{"formula": "As1 Pd1", "sg": "P6_3/mmc, No. 194", "xc": "r²SCAN", "net magnetic moment μ [μ_B/atom]": 0.00}
{"formula": "HoPd5Ge3", "sg": "Amm2", "xc": "r²SCAN", "remark": "4f moments left out", "net magnetic moment μ [μ_B/atom]": 0.00}
{"formula": "Ba2 Pb1 Sb2", "sg": "Immm, No. 71", "xc": "r2SCAN+rVV10", "net magnetic moment μ [μ_B/atom]": 0.00}
{"formula": "Be2 Cu1 Li1", "sg": "Fm-3m, No. 225", "xc": "GGA-PBEsol", "net magnetic moment μ [μ_B/atom]": 0.00}
{"formula": "Cd3 Cl6 Hf1", "sg": "C2/m, No. 12", "xc": "rev-vdW-DF2", "net magnetic moment μ [μ_B/atom]": 0.00}
{"formula": "Ba1 Pt5", "sg": "P6/mmm, No. 191", "xc": "r²SCAN", "net magnetic moment μ [μ_B/atom]": 0.00}
{"formula": "Br1 I4 In1 Sr2", "sg": "I4/mcm, No. 140", "xc": "r2SCAN+rVV10", "net magnetic moment μ [μ_B/atom]": 0.00}
{"formula": "Au3 Ga1 Sb2", "sg": "P-62m, No. 189", "xc": "r2SCAN+rVV10", "net magnetic moment μ [μ_B/atom]": 0.00}
{"formula": "Ni1 Pd1 Si1", "sg": "P-62m, No. 189", "xc": "r²SCAN", "net magnetic moment μ [μ_B/atom]": 0.00}
{"formula": "F2 K1 Li1", "sg": "Pbca, No. 61", "xc": "r2SCAN+rVV10", "net magnetic moment μ [μ_B/atom]": 0.00}
{"formula": "B2 C4 La1", "sg": "Cmmm, No. 65", "xc": "GGA-PBE", "net magnetic moment μ [μ_B/atom]": 0.00}
{"formula": "Ca1 H1 N1 Sr1", "sg": "F-43m, No. 216", "xc": "r²SCAN", "net magnetic moment μ [μ_B/atom]": 0.00}